Relaxed structures from a DFT study of these cases:
- a Si dangling bond (backed by three C) with P in place of the Si near the interface of nitrided SiO2 on the polar faces of 4H-SiC
- a Si dangling bond (backed by three C) near the interface of nitrided SiO2 on the polar faces of 4H-SiC

They can include metastable forms and reference structures, such as a clean host or a free molecule. Learned potentials proposed many of the starting structures, and made any amorphous part.

A periodic cell (C83H2N13O62PSi121, charge +2), relaxed in r2SCAN:
282
Lattice="11.0972 0 0 -0.4268 11.089 0 -0.4669 -0.38 26.8402" pbc="T T T"
C 7.987 0.701 0.548
C 2.027 2.058 0.717
C 3.287 7.287 0.693
C 0.21 7.947 0.685
C 10.131 2.939 0.798
C 6.344 6.513 0.754
N 5.007 1.377 0.928
C 1.218 5.057 0.867
N 8.377 8.786 0.89
N 5.408 9.567 0.869
N 2.452 10.25 0.947
N 10.545 10.971 0.902
N 7.097 3.607 0.977
N 4.195 4.283 0.978
N 9.253 5.823 1.012
Si 7.106 10.009 1.246
Si 9.73 1.136 1.303
Si 6.683 1.901 1.346
Si 5.03 7.852 1.27
Si 1.996 8.55 1.325
Si 10.049 9.289 1.288
Si 1.578 0.325 1.355
Si 3.758 2.587 1.356
Si 0.765 3.33 1.422
Si 8.78 4.134 1.425
Si 5.844 4.776 1.431
Si 2.946 5.514 1.422
Si 8.052 7.075 1.397
Si 4.141 10.758 1.355
Si -0.155 6.248 1.461
C 9.686 1.134 3.216
C 6.712 1.856 3.246
C 4.996 7.772 3.197
C 1.995 8.496 3.231
C 10.128 9.239 3.212
C 7.132 10.028 3.187
C 1.58 0.378 3.253
C 3.715 2.591 3.262
C 0.748 3.333 3.296
C 8.834 4.087 3.301
C 5.858 4.827 3.305
C 2.884 5.563 3.297
C -0.117 6.286 3.32
C 7.983 7.056 3.281
C 4.144 10.733 3.251
Si 6.702 8.297 3.847
Si 8.841 10.487 3.836
Si 6.279 0.14 3.868
Si 3.289 0.87 3.883
Si 0.302 1.605 3.879
Si 8.41 2.353 3.882
Si 5.428 3.088 3.891
Si 2.455 3.828 3.907
Si 10.55 4.56 3.916
Si 7.56 5.327 3.913
Si 4.585 6.062 3.895
Si 1.594 6.786 3.9
Si 9.694 7.538 3.896
Si 3.712 9.005 3.852
Si 0.725 9.738 3.865
C 6.279 0.138 5.782
C 3.292 0.874 5.788
C 0.303 1.608 5.782
C 8.415 2.351 5.787
C 5.434 3.091 5.791
C 2.45 3.834 5.801
C 10.551 4.569 5.806
C 7.56 5.323 5.805
C 4.582 6.062 5.795
C 1.59 6.79 5.802
C 9.693 7.537 5.794
C 6.698 8.282 5.77
C 3.714 9.004 5.773
C 0.731 9.737 5.775
C 8.841 10.481 5.756
Si 1.585 0.372 6.388
Si 9.693 1.111 6.383
Si 6.71 1.86 6.404
Si 3.729 2.6 6.402
Si 0.738 3.336 6.402
Si 8.837 4.084 6.397
Si 5.854 4.821 6.406
Si 2.878 5.563 6.404
Si -0.125 6.303 6.4
Si 7.983 7.049 6.397
Si 4.997 7.784 6.396
Si 2.011 8.513 6.408
Si 10.123 9.259 6.395
Si 7.133 10 6.384
Si 4.142 10.731 6.395
C 1.588 0.368 8.282
C 9.694 1.107 8.28
C 6.709 1.863 8.312
C 3.734 2.604 8.294
C 0.739 3.34 8.298
C 8.83 4.09 8.287
C 5.85 4.818 8.31
C 2.88 5.563 8.3
C -0.129 6.31 8.294
C 7.986 7.045 8.312
C 4.996 7.779 8.309
C 2.01 8.513 8.325
C 10.127 9.263 8.305
C 7.132 9.997 8.3
C 4.14 10.731 8.308
Si -0.11 -0.101 8.925
Si 7.991 0.633 8.914
Si 4.998 1.37 8.931
Si 2.036 2.083 8.885
Si 10.099 2.841 8.866
Si 7.135 3.592 8.929
Si 4.145 4.326 8.94
Si 1.166 5.096 8.89
Si 9.273 5.804 8.915
Si 6.274 6.54 8.909
Si 3.29 7.28 8.935
Si 0.297 8.023 8.943
Si 8.424 8.775 8.905
Si 5.419 9.504 8.908
Si 2.431 10.24 8.944
C 10.087 2.841 10.727
C -0.105 -0.092 10.843
C 7.994 0.637 10.846
C 4.994 1.369 10.839
C 2.044 2.075 10.758
C 7.14 3.596 10.839
C 1.168 5.115 10.764
C 6.279 6.54 10.834
C 8.426 8.78 10.828
C 5.417 9.495 10.839
C 4.147 4.33 10.862
C 9.276 5.801 10.853
C 3.283 7.274 10.88
C 0.287 8.021 10.867
C 2.427 10.234 10.869
Si 0.735 3.341 11.164
Si 9.722 1.149 11.44
Si 6.694 1.874 11.447
Si 8.864 4.059 11.447
Si 7.994 7.048 11.354
Si 4.996 7.761 11.391
Si 7.129 9.999 11.366
Si 1.593 0.403 11.503
Si 3.702 2.603 11.467
Si 5.86 4.808 11.475
Si 2.848 5.537 11.498
Si -0.111 6.285 11.498
Si 1.988 8.508 11.492
Si 10.139 9.29 11.471
Si 4.132 10.74 11.459
C 0.73 3.342 12.893
C 9.719 1.171 13.344
C 6.69 1.864 13.32
C 7.958 7.1 13.317
C 3.688 2.617 13.382
C 8.895 4.061 13.377
C 5.902 4.821 13.4
C 2.833 5.521 13.441
C 1.989 8.486 13.379
C 10.127 9.319 13.389
C 7.097 9.946 13.374
C 4.134 10.72 13.358
C 1.592 0.423 13.502
C -0.142 6.267 13.46
C 5.041 7.748 13.479
P 6.703 8.265 13.661
Si 0.364 1.847 13.92
Si 8.404 2.357 13.949
Si 2.213 3.741 13.913
Si -0.375 4.391 13.934
Si 7.635 5.305 13.95
Si 6.222 0.17 13.982
Si 3.325 0.902 14.025
Si 5.418 3.11 14.016
Si 9.704 7.617 13.994
Si 3.674 9.024 13.958
Si 8.848 10.556 13.97
Si 4.558 5.916 14.097
Si 1.567 6.742 14.112
Si 0.739 9.754 14.091
C 0.736 3.305 15.221
O 7.929 5.517 15.538
O 3.636 0.964 15.643
O 8.385 2.186 15.584
O 3.502 8.923 15.57
O 8.518 10.727 15.576
N 6.291 0.401 15.708
O 4.562 5.672 15.722
N 9.467 7.821 15.684
N 5.381 3.098 15.77
N 0.746 9.425 15.825
N 1.634 6.795 15.878
Si 7.912 0.756 16.228
Si 5.045 1.463 16.329
H 0.724 3.275 16.31
Si 2.139 8.431 16.329
Si 8.974 6.356 16.462
O 10.343 5.471 16.681
Si -0.62 8.802 16.725
Si 5.022 4.486 16.777
Si 0.604 6.257 17.201
O 6.143 5.172 17.724
O 0.02 7.692 17.722
O 7.902 0.858 17.796
O 8.202 6.805 17.77
O 2.602 8.412 17.844
O 9.771 9.729 17.83
O 4.901 1.515 17.934
O 3.918 3.925 17.851
O 1.148 5.653 18.613
Si 6.866 6.357 18.564
O 5.928 7.669 18.71
Si 3.99 2.587 18.792
O 0.263 0.677 18.858
O 2.508 1.989 18.975
Si 10.007 10.486 19.248
Si 7.605 0.375 19.313
O 6.007 10.337 19.332
Si 2.457 8.857 19.387
O 2.051 10.42 19.35
Si 1.713 0.743 19.591
O 8.985 -0.269 19.8
Si 5.52 8.836 19.772
O 7.44 5.808 19.953
Si 0.677 6.364 20.05
O 3.93 8.783 20.026
O 10.138 6.206 20.117
O 1.414 7.831 20.093
O 7.409 1.733 20.154
O 4.628 2.809 20.239
O -0.375 9.811 20.569
Si 8.808 5.512 20.776
O 8.927 3.885 20.874
O 1.433 0.852 21.192
O 6.228 8.443 21.158
Si 7.918 2.707 21.363
O 1.197 5.641 21.4
Si 5.129 2.615 21.767
O 6.548 3.386 21.919
Si 0.212 10.665 21.85
O 5.438 1.069 22.163
O 8.579 6.138 22.233
O 7.591 10.423 22.167
O 8.65 1.831 22.513
Si 6.605 9.202 22.522
O 10.524 0.042 22.782
O 3.98 3.119 22.764
O 1.261 9.887 22.808
Si 8.969 0.321 23.013
Si 1.298 5.776 23.009
O 5.305 9.803 23.261
O 2.357 6.915 23.444
Si 5.274 0.232 23.542
Si 7.73 6.607 23.506
O 7.34 8.161 23.467
O 1.828 4.368 23.566
O 6.397 5.702 23.668
O -0.097 6.131 23.732
O 3.712 0.221 23.872
Si 3.184 3.659 24.052
Si 2.035 10.347 24.167
O 8.62 0.004 24.579
O 4.595 7.314 24.715
O 6.134 0.865 24.784
O 4.201 4.676 24.794
Si 5.299 5.855 24.833
O 8.635 6.527 24.823
Si 2.996 7.518 24.793
O 2.575 9.051 24.944
O 1.502 0.121 25.133
O 2.652 2.527 25.08
Si 10.129 6.049 25.093
O -0.055 2.151 25.208
O 8.267 2.367 25.351
Si 7.597 0.865 25.51
O 9.99 4.467 25.465
Si 1.422 1.646 25.676
Si 9.735 2.908 25.814
O 2.522 6.693 26.121
O -0.284 7.142 26.121
O 6.141 5.851 26.211
H 0.795 4.682 26.617

A periodic cell (C83H2N13O62PSi121, charge +2), relaxed in HSE06:
282
Lattice="11.0972 0 0 -0.4268 11.089 0 -0.4669 -0.38 26.8402" pbc="T T T"
C 7.992 0.7 0.564
C 2.034 2.059 0.733
C 3.29 7.289 0.704
C 0.208 7.943 0.694
C 10.133 2.938 0.821
C 6.341 6.515 0.765
C 1.218 5.057 0.888
N 8.377 8.786 0.915
N 5.409 9.566 0.895
N 10.547 10.969 0.924
N 5.01 1.376 0.953
N 7.099 3.606 1
N 4.198 4.283 1.002
N 9.251 5.822 1.037
N 2.454 10.248 0.969
Si 9.733 1.133 1.322
Si 5.029 7.853 1.295
Si 1.994 8.548 1.342
Si 10.05 9.286 1.308
Si 7.107 10.008 1.268
Si 1.581 0.324 1.373
Si 6.686 1.901 1.365
Si 3.763 2.588 1.378
Si 0.769 3.329 1.44
Si 8.779 4.134 1.448
Si 2.949 5.515 1.439
Si 8.049 7.076 1.416
Si 4.142 10.757 1.379
Si 5.846 4.777 1.451
Si -0.158 6.247 1.481
C 9.687 1.132 3.232
C 4.996 7.772 3.216
C 1.994 8.495 3.245
C 10.129 9.237 3.227
C 7.132 10.028 3.204
C 1.581 0.378 3.268
C 6.714 1.855 3.261
C 3.716 2.591 3.279
C 0.749 3.332 3.312
C 8.834 4.086 3.32
C 5.859 4.827 3.322
C 2.885 5.563 3.312
C -0.117 6.286 3.337
C 7.981 7.056 3.297
C 4.145 10.732 3.27
Si 8.842 10.486 3.849
Si 6.279 0.14 3.883
Si 3.289 0.869 3.897
Si 0.303 1.604 3.891
Si 8.41 2.351 3.896
Si 5.429 3.087 3.903
Si 2.456 3.828 3.919
Si 10.551 4.559 3.929
Si 7.56 5.327 3.926
Si 4.586 6.062 3.909
Si 1.593 6.786 3.913
Si 9.693 7.537 3.908
Si 6.701 8.298 3.862
Si 3.711 9.004 3.866
Si 0.726 9.738 3.877
C 6.278 0.137 5.792
C 3.292 0.874 5.797
C 0.303 1.607 5.791
C 8.415 2.35 5.797
C 5.434 3.091 5.8
C 2.45 3.834 5.811
C 10.551 4.568 5.816
C 7.56 5.323 5.814
C 4.582 6.062 5.804
C 1.59 6.79 5.811
C 9.691 7.537 5.803
C 6.698 8.282 5.78
C 3.713 9.003 5.783
C 0.731 9.736 5.783
C 8.84 10.48 5.764
Si 1.584 0.371 6.393
Si 9.693 1.11 6.388
Si 6.71 1.859 6.41
Si 3.729 2.6 6.406
Si 0.738 3.335 6.407
Si 8.836 4.083 6.402
Si 5.854 4.82 6.411
Si 2.878 5.562 6.41
Si -0.125 6.303 6.405
Si 7.982 7.049 6.404
Si 4.996 7.783 6.403
Si 2.01 8.513 6.415
Si 10.123 9.258 6.401
Si 7.133 10 6.391
Si 4.142 10.73 6.401
C 1.587 0.367 8.283
C 9.693 1.106 8.281
C 6.708 1.862 8.315
C 3.734 2.604 8.296
C 0.738 3.339 8.301
C 8.829 4.089 8.288
C 5.849 4.817 8.313
C 2.88 5.563 8.303
C -0.131 6.31 8.296
C 7.985 7.045 8.316
C 4.995 7.778 8.313
C 2.009 8.512 8.328
C 10.126 9.263 8.307
C 7.131 9.996 8.304
C 4.139 10.731 8.311
Si -0.111 -0.101 8.924
Si 7.991 0.633 8.915
Si 4.997 1.37 8.93
Si 2.036 2.081 8.882
Si 10.096 2.84 8.862
Si 7.134 3.591 8.928
Si 4.144 4.325 8.94
Si 1.166 5.097 8.887
Si 9.273 5.803 8.916
Si 6.274 6.539 8.909
Si 3.288 7.279 8.936
Si 0.296 8.022 8.943
Si 8.423 8.775 8.905
Si 5.418 9.504 8.908
Si 2.43 10.239 8.944
C 10.084 2.839 10.72
C -0.106 -0.092 10.838
C 7.992 0.637 10.842
C 4.992 1.368 10.835
C 2.045 2.073 10.752
C 7.139 3.596 10.835
C 1.167 5.116 10.758
C 9.275 5.8 10.849
C 6.277 6.539 10.83
C 8.425 8.78 10.823
C 5.415 9.494 10.834
C 4.146 4.33 10.858
C 3.282 7.272 10.877
C 0.284 8.02 10.862
C 2.424 10.233 10.865
Si 0.733 3.34 11.144
Si 7.993 7.047 11.344
Si 9.72 1.149 11.432
Si 6.693 1.873 11.438
Si 8.863 4.058 11.44
Si 4.995 7.761 11.38
Si 7.127 9.999 11.355
Si 1.592 0.403 11.497
Si 3.701 2.602 11.459
Si 5.859 4.806 11.469
Si 2.846 5.536 11.492
Si -0.113 6.284 11.492
Si 1.985 8.507 11.483
Si 10.137 9.29 11.462
Si 4.129 10.74 11.45
C 0.727 3.341 12.872
C 9.718 1.169 13.332
C 6.688 1.863 13.31
C 7.952 7.104 13.309
C 4.13 10.718 13.346
C 3.685 2.618 13.371
C 8.895 4.06 13.365
C 5.902 4.819 13.391
C 2.83 5.519 13.432
C -0.146 6.265 13.449
C 1.986 8.483 13.368
C 10.123 9.319 13.376
C 7.089 9.94 13.365
C 1.589 0.423 13.489
C 5.044 7.746 13.475
P 6.697 8.264 13.61
Si 0.361 1.848 13.898
Si 8.401 2.355 13.935
Si 2.207 3.74 13.893
Si -0.376 4.388 13.914
Si 7.636 5.305 13.936
Si 3.67 9.022 13.946
Si 6.216 0.171 13.969
Si 3.322 0.903 14.009
Si 5.414 3.109 14.006
Si 9.702 7.617 13.982
Si 8.842 10.555 13.956
Si 4.556 5.911 14.087
Si 1.563 6.74 14.101
Si 0.736 9.752 14.074
C 0.732 3.303 15.191
O 7.939 5.522 15.518
O 3.635 0.966 15.623
O 8.382 2.184 15.567
O 3.497 8.915 15.553
O 8.504 10.727 15.557
N 6.285 0.405 15.691
O 4.559 5.663 15.709
N 9.468 7.823 15.669
N 5.376 3.099 15.757
N 0.744 9.422 15.801
N 1.63 6.794 15.865
Si 7.904 0.758 16.208
Si 5.04 1.466 16.311
H 0.721 3.27 16.279
Si 2.13 8.429 16.307
Si 8.98 6.358 16.447
O 10.346 5.472 16.664
Si -0.616 8.802 16.706
Si 5.024 4.484 16.768
Si 0.601 6.259 17.189
O 6.145 5.179 17.706
O 8.201 6.803 17.749
O 0.017 7.691 17.703
O 7.895 0.858 17.774
O 2.583 8.432 17.822
O 9.799 9.738 17.814
O 4.892 1.513 17.914
O 3.933 3.923 17.851
O 1.14 5.658 18.603
Si 6.872 6.356 18.551
O 5.939 7.667 18.708
Si 3.99 2.579 18.783
O 0.261 0.688 18.853
O 2.507 1.988 18.959
Si 10.014 10.492 19.236
Si 7.606 0.366 19.288
O 6.007 10.332 19.306
Si 2.449 8.863 19.367
O 2.044 10.425 19.352
Si 1.71 0.75 19.584
Si 5.517 8.838 19.756
O 8.554 10.8 19.765
O 7.451 5.805 19.935
Si 0.675 6.368 20.043
O 3.927 8.781 19.99
O 7.416 1.715 20.139
O 10.14 6.197 20.117
O 1.408 7.835 20.07
O 4.62 2.778 20.236
O -0.374 9.835 20.567
O 8.924 3.871 20.849
Si 8.811 5.497 20.765
O 1.431 0.871 21.181
O 6.207 8.465 21.152
Si 7.917 2.696 21.343
O 1.195 5.665 21.402
Si 5.13 2.606 21.763
Si 0.213 10.69 21.847
O 6.547 3.38 21.889
O 5.448 1.071 22.183
O 8.575 6.1 22.23
O 7.617 10.412 22.161
O 8.64 1.829 22.503
Si 6.618 9.204 22.514
O 10.528 0.065 22.779
O 3.993 3.118 22.766
O 1.262 9.921 22.809
Si 8.97 0.326 23.011
Si 1.3 5.776 23.011
O 5.34 9.813 23.279
O 7.355 8.144 23.433
O 1.843 4.364 23.537
Si 7.738 6.594 23.5
O 2.349 6.914 23.462
Si 5.291 0.233 23.56
O 6.404 5.699 23.69
O -0.087 6.112 23.756
O 3.731 0.21 23.887
Si 3.191 3.662 24.046
Si 2.038 10.357 24.171
O 8.617 0.011 24.574
O 4.589 7.315 24.704
O 6.142 0.867 24.805
O 4.199 4.682 24.79
Si 5.296 5.862 24.841
O 8.647 6.532 24.814
Si 2.994 7.522 24.801
O 2.559 9.051 24.94
O 1.517 0.137 25.141
O 2.652 2.542 25.082
Si 10.132 6.047 25.11
O -0.045 2.166 25.235
O 8.281 2.361 25.372
Si 7.606 0.864 25.523
O 9.984 4.471 25.496
Si 1.433 1.657 25.691
Si 9.741 2.911 25.84
O 2.542 6.713 26.145
O -0.293 7.136 26.147
O 6.113 5.867 26.23
H 0.788 4.681 26.638

A periodic cell (C83H2N13O62PSi121, charge +1, net moment 1 μB), relaxed in HSE06:
282
Lattice="11.0972 0 0 -0.4268 11.089 0 -0.4669 -0.38 26.8402" pbc="T T T"
C 7.992 0.699 0.563
C 2.033 2.06 0.732
C 3.29 7.29 0.705
C 0.207 7.943 0.695
C 10.132 2.938 0.821
C 6.339 6.516 0.766
C 1.217 5.057 0.887
N 8.376 8.785 0.913
N 5.408 9.565 0.894
N 10.547 10.969 0.923
N 5.01 1.376 0.952
N 7.098 3.606 0.998
N 4.197 4.283 1
N 9.25 5.822 1.034
N 2.453 10.248 0.967
Si 9.733 1.133 1.326
Si 5.029 7.853 1.301
Si 1.994 8.548 1.346
Si 10.048 9.286 1.312
Si 7.106 10.007 1.273
Si 1.58 0.323 1.376
Si 6.685 1.901 1.369
Si 3.762 2.588 1.382
Si 0.768 3.33 1.443
Si 2.949 5.516 1.442
Si 8.049 7.075 1.42
Si 4.142 10.757 1.383
Si 8.778 4.134 1.451
Si 5.845 4.777 1.454
Si -0.159 6.247 1.484
C 9.686 1.132 3.231
C 4.995 7.772 3.216
C 1.994 8.495 3.244
C 10.128 9.237 3.226
C 7.131 10.028 3.203
C 1.58 0.378 3.267
C 6.713 1.855 3.26
C 3.715 2.59 3.278
C 0.749 3.332 3.311
C 8.834 4.086 3.319
C 5.858 4.827 3.32
C 2.884 5.564 3.312
C -0.118 6.286 3.336
C 7.98 7.056 3.296
C 4.144 10.732 3.269
Si 6.279 0.139 3.888
Si 3.289 0.869 3.902
Si 0.302 1.603 3.895
Si 8.41 2.351 3.9
Si 5.429 3.088 3.908
Si 2.456 3.828 3.923
Si 10.55 4.559 3.932
Si 7.559 5.327 3.931
Si 4.585 6.062 3.915
Si 1.593 6.786 3.917
Si 9.691 7.537 3.913
Si 6.7 8.298 3.868
Si 3.711 9.004 3.872
Si 0.724 9.737 3.881
Si 8.841 10.485 3.854
C 6.278 0.137 5.791
C 3.292 0.873 5.797
C 0.302 1.607 5.789
C 8.414 2.35 5.795
C 5.434 3.092 5.799
C 2.449 3.834 5.809
C 10.551 4.568 5.814
C 7.559 5.323 5.814
C 4.582 6.062 5.804
C 1.589 6.79 5.809
C 9.69 7.537 5.802
C 6.697 8.282 5.779
C 3.712 9.003 5.782
C 0.73 9.735 5.782
C 8.839 10.479 5.763
Si 1.583 0.37 6.398
Si 9.692 1.109 6.394
Si 6.709 1.859 6.416
Si 3.729 2.599 6.412
Si 0.738 3.334 6.411
Si 8.835 4.083 6.407
Si 5.854 4.822 6.42
Si 2.878 5.563 6.415
Si -0.126 6.303 6.41
Si 7.981 7.049 6.414
Si 4.996 7.783 6.414
Si 2.01 8.512 6.421
Si 10.121 9.258 6.408
Si 7.131 9.999 6.402
Si 4.142 10.729 6.41
C 1.586 0.365 8.283
C 9.692 1.104 8.279
C 6.708 1.862 8.312
C 3.734 2.604 8.295
C 0.738 3.338 8.298
C 8.828 4.089 8.285
C 5.849 4.819 8.314
C 2.88 5.563 8.3
C -0.132 6.31 8.293
C 7.983 7.045 8.315
C 4.994 7.778 8.312
C 2.008 8.512 8.326
C 10.123 9.261 8.308
C 7.129 9.995 8.303
C 4.14 10.728 8.312
Si -0.113 -0.103 8.929
Si 7.989 0.63 8.925
Si 4.998 1.367 8.934
Si 2.036 2.079 8.885
Si 10.095 2.839 8.864
Si 7.133 3.592 8.932
Si 4.145 4.326 8.944
Si 1.165 5.097 8.888
Si 9.27 5.804 8.925
Si 6.273 6.544 8.928
Si 3.289 7.279 8.948
Si 0.295 8.022 8.947
Si 8.417 8.774 8.922
Si 5.42 9.498 8.929
Si 2.431 10.237 8.949
C 2.046 2.07 10.749
C 10.084 2.838 10.717
C -0.107 -0.094 10.838
C 7.99 0.633 10.835
C 4.992 1.367 10.834
C 7.139 3.596 10.832
C 1.167 5.113 10.754
C 9.273 5.802 10.84
C 6.276 6.542 10.833
C 8.42 8.781 10.825
C 5.414 9.488 10.839
C 4.147 4.33 10.857
C 3.283 7.272 10.868
C 0.282 8.02 10.861
C 2.424 10.231 10.865
Si 0.733 3.338 11.142
Si 9.713 1.146 11.431
Si 6.698 1.872 11.436
Si 8.865 4.063 11.436
Si 7.989 7.051 11.389
Si 4.994 7.756 11.447
Si 7.121 9.996 11.407
Si 1.591 0.399 11.498
Si 3.703 2.602 11.458
Si 5.863 4.815 11.47
Si 2.846 5.541 11.488
Si -0.118 6.281 11.487
Si 1.987 8.5 11.481
Si 10.127 9.286 11.466
Si 4.136 10.732 11.453
C 0.731 3.337 12.868
C 9.72 1.17 13.331
C 6.688 1.87 13.307
C 7.969 7.092 13.289
C 7.098 9.962 13.335
C 4.135 10.714 13.348
C 3.687 2.616 13.369
C 8.898 4.06 13.36
C 5.906 4.826 13.39
C 2.829 5.515 13.428
C -0.141 6.26 13.444
C 5.022 7.739 13.422
C 1.982 8.482 13.368
C 10.118 9.317 13.379
C 1.591 0.421 13.488
P 6.71 8.264 13.842
Si 0.36 1.845 13.893
Si 8.404 2.358 13.928
Si 2.21 3.739 13.886
Si -0.374 4.386 13.904
Si 7.65 5.323 13.928
Si 3.682 9.002 13.937
Si 8.821 10.553 13.95
Si 6.237 0.162 13.956
Si 3.329 0.897 14.004
Si 5.419 3.117 13.995
Si 9.687 7.603 13.968
Si 4.559 5.938 14.07
Si 1.564 6.737 14.09
Si 0.73 9.748 14.067
C 0.734 3.303 15.184
O 7.943 5.498 15.526
O 3.639 0.969 15.623
O 8.385 2.187 15.563
O 3.494 8.924 15.551
O 8.524 10.732 15.567
N 6.292 0.408 15.687
O 4.559 5.67 15.7
N 9.479 7.809 15.667
N 5.376 3.102 15.752
N 0.741 9.424 15.803
N 1.629 6.795 15.861
Si 7.912 0.757 16.197
Si 5.048 1.467 16.298
H 0.72 3.272 16.272
Si 2.13 8.434 16.294
Si 8.98 6.347 16.437
Si 5.022 4.49 16.749
O 10.349 5.465 16.675
Si -0.618 8.794 16.698
Si 0.602 6.261 17.18
O 6.137 5.178 17.707
O 8.21 6.792 17.75
O 0.019 7.69 17.707
O 7.901 0.863 17.769
O 3.932 3.927 17.844
O 2.579 8.436 17.816
O 9.796 9.725 17.818
O 4.897 1.515 17.907
Si 6.875 6.352 18.538
O 1.143 5.661 18.602
O 5.948 7.667 18.706
O 0.267 0.681 18.844
Si 3.994 2.582 18.766
O 2.51 1.989 18.954
Si 10.014 10.488 19.227
Si 7.611 0.37 19.276
O 6.015 10.333 19.307
Si 2.453 8.862 19.357
O 2.053 10.426 19.363
Si 1.714 0.75 19.576
Si 5.522 8.838 19.748
O 8.987 -0.276 19.767
O 7.448 5.804 19.931
Si 0.676 6.374 20.033
O 3.931 8.78 19.983
O 7.413 1.716 20.136
O 10.14 6.201 20.119
O 1.413 7.839 20.073
O 4.616 2.778 20.229
O -0.376 9.837 20.567
O 8.923 3.873 20.849
Si 8.807 5.5 20.758
O 1.427 0.878 21.174
O 6.205 8.466 21.15
Si 7.914 2.696 21.337
O 1.192 5.67 21.398
Si 5.127 2.606 21.752
Si 0.212 10.696 21.839
O 6.544 3.38 21.884
O 5.446 1.073 22.179
O 8.571 6.1 22.226
O 7.622 10.408 22.161
O 8.634 1.829 22.499
Si 6.617 9.204 22.51
O 10.529 0.072 22.777
O 3.992 3.118 22.76
O 1.262 9.929 22.805
Si 8.97 0.328 23.008
Si 1.295 5.778 23.005
O 5.341 9.817 23.276
O 7.35 8.142 23.432
O 1.841 4.365 23.529
Si 7.735 6.592 23.497
O 2.341 6.916 23.462
Si 5.292 0.237 23.557
O 6.402 5.697 23.689
O -0.091 6.11 23.754
O 3.733 0.212 23.887
Si 3.188 3.662 24.039
Si 2.038 10.361 24.167
O 8.617 0.013 24.572
O 4.585 7.316 24.691
O 6.144 0.87 24.801
O 4.196 4.683 24.784
Si 5.292 5.863 24.839
O 8.645 6.531 24.81
Si 2.991 7.524 24.8
O 2.558 9.054 24.933
O 1.517 0.14 25.138
O 2.648 2.543 25.076
Si 10.13 6.047 25.111
O -0.046 2.167 25.234
O 8.281 2.361 25.37
Si 7.607 0.864 25.525
O 9.982 4.47 25.494
Si 1.432 1.659 25.692
Si 9.741 2.911 25.843
O 2.544 6.716 26.143
O -0.295 7.137 26.145
O 6.106 5.872 26.228
H 0.789 4.683 26.638
